Computed values

copper (110) (clean starting surface, added chlorine coverage 8.4 nm⁻²), recoil ejection of Cl from the surface, Cl atom 0.41 Å below the topmost atom, with 3 Cl-Cu bonds to the surface, 3.584 eV recoil along the outward surface normal, 0.72 nm² cell, 0 K, single trajectory by r²SCAN molecular dynamics => magnetic moment within the Cl's atomic spheres (at 13.51 fs) 0.00 μB, magnetic moment within the Cl's atomic spheres (at 25.26 fs) 0.00 μB, magnetic moment within the Cl's atomic spheres (at 42.09 fs) 0.00 μB, magnetic moment within the Cl's atomic spheres (at 63.18 fs) 0.00 μB, magnetic moment within the Cl's atomic spheres (at 84.67 fs) 0.00 μB
initially bare Al(110), then modified (added Cl: 2.2 per nm²), recoil ejection of Cl from the surface, kick along the outward normal to the Cl atom, which has 1 Cl-Al bond to the surface and is outermost, 0.90 nm² cell at 0 K, one trajectory after a recoil of 5.266 eV by r²SCAN molecular dynamics => magnetic moment within the Cl's atomic spheres (at 9.96 fs) 0.00 μB, magnetic moment within the Cl's atomic spheres (at 21.62 fs) 0.00 μB, magnetic moment within the Cl's atomic spheres (at 35.15 fs) 0.00 μB, magnetic moment within the Cl's atomic spheres (at 48.12 fs) 0.00 μB, magnetic moment within the Cl's atomic spheres (at 65.86 fs) 0.00 μB, magnetic moment within the Cl's atomic spheres (at 82.27 fs) 0.30 μB
initially bare amorphous InGaZnO4, then modified (added HCl: 1.7 per nm²), recoil ejection of Cl from the surface, kick along the outward normal to the Cl atom, which has 1 Cl-Ga bond to the surface and lies 0.61 Å below the highest atom, 1.16 nm² cell at 0 K, one trajectory after a recoil of 5.158 eV by r²SCAN molecular dynamics (remark: a learned potential made the glass) => magnetic moment within the Cl's atomic spheres (at 115.3 fs) 0.41 μB
(110)-oriented Si slab with one Si-H bond per top atom, to which 2.4 HCl per nm² is then added, recoil ejection of Cl from the surface, Cl atom 1.01 Å below the topmost atom, with 1 Cl-Si bond to the surface, 9.322 eV recoil along the outward surface normal, 1.25 nm² cell, 0 K, single trajectory by r²SCAN molecular dynamics => magnetic moment within the Cl's atomic spheres (at 7.6 fs) 0.00 μB, magnetic moment within the Cl's atomic spheres (at 15.4 fs) 0.00 μB, magnetic moment within the Cl's atomic spheres (at 22.2 fs) 0.00 μB, magnetic moment within the Cl's atomic spheres (at 30.88 fs) 0.00 μB, magnetic moment within the Cl's atomic spheres (at 40.28 fs) 0.00 μB, magnetic moment within the Cl's atomic spheres (at 50.56 fs) 0.00 μB